Simulation summary

Formula & Space group & System & Method & Remark & Result \\
\hline
Hf3Zr3PtSb2 & P-62m, hexagonal & - & r2SCAN meta-GGA & - & average volume per atom 21.5 Å³ per atom \\
Sn2LaPt & Cmcm, orthorhombic & - & BEEF-vdW & - & density of electronic states g(E) within roughly 0.2 eV on either side of the Fermi level 0.424 states/eV per atom \\
Cu3BiSe4 & P-43m, cubic & on the lattice of Cu3BiS4 & PBEsol+D3(BJ) & - & density of electronic states g(E) within roughly 0.2 eV on either side of the Fermi level 0.435 states/eV per atom \\
Au2In & P63/mmc, hexagonal & - & r2SCAN meta-GGA & - & E_f -0.12 eV/atom \\
Hf4Fe3Pt & P4/mmm, tetragonal & - & DFT-LDA & - & average volume per atom 15.1 Å³ per atom \\
Ni3GeS2 & P63/mmc & - & rev-vdW-DF2 & - & E_f -0.25 eV/atom \\
sigma-Ta2Al & P42/mnm & - & r2SCAN meta-GGA & - & density of electronic states g(E) within roughly 0.4 eV on either side of the Fermi level 0.575 states/eV per atom \\
CrFe2AuN & P4/mmm, tetragonal & - & DFT-LDA & - & total magnetic moment per atom 1.18 μB per atom \\
ordered In0.5Ga0.5P0.5Sb0.5 & P2221, orthorhombic & - & PET-MAD-S 1.6 (machine-learned potential) & - & bulk modulus 55 GPa \\
NbWFe2Co8 & P-4m2, tetragonal & +0.75% biaxial strain in the (100) plane & CHGNet 0.3.0 (machine-learned potential) & - & strain energy E_s 1.382 meV per atom; mean in-plane stress (negative in compression) 2.513 GPa \\
Ca5In & C2/m, monoclinic & - & HSE06 hybrid DFT & - & bulk modulus 20 GPa \\
Pb4Al6O12Te & I-43m, cubic & - & r2SCAN meta-GGA & doubtful & directionally averaged hole effective mass (harmonic mean) 2.006 m_e \\